{"compound": "AlAsO3(0001) surface", "space_group": "#148", "method": "r2SCAN+rVV10", "specific surface energy [J m-2]": 0.13}